First-principles data

compound	symmetry	case	functional	result
(10-12)-oriented NiZnP2 surface	P-3m1	spin-paired calculation	DFT (r2SCAN)	work function 5.07 eV
LiZr2Co4Pd2In3	Immm	-	DFT (r2SCAN)	computed band gap 0.00 eV
Bi3SbTe6	C2/m	-	HSE06+D3	computed least direct gap 0.51 eV; density 7.87 g/cm³
Cr2Ga	P-3m1	-	r²SCAN+rVV10	formation energy -0.05 eV per atom
Ti2TaVN6	P-4m2	-	the learned potential PET-OMATPES, at its own relaxed structure and not DFT's	volume in a learned potential, at its own relaxed structure 10.70 Å³ per atom; energy above rivals in a learned potential, at its own relaxed structures 124 meV per atom
FeMoO4	P21	-	r²SCAN+U	computed least direct gap 1.11 eV
ScTaF8	P21	-	r²SCAN+rVV10	volume 11.7 Å³ per atom
BiAl2Se5	P21/c	-	r²SCAN+rVV10	formation energy -0.68 eV per atom
Rb2TiIr3O12	R-3m	-	DFT (r2SCAN)	formation energy -1.38 eV per atom
RhTaMoO7	P-1	-	r²SCAN+rVV10	volume 11.2 Å³ per atom
La3Rh2Pt	R-3c	-	DFT (r2SCAN)	formation energy -0.96 eV per atom
BaSr3Bi2Fe2O12	P1	-	r²SCAN+U	net magnetic moment 0.00 μB per atom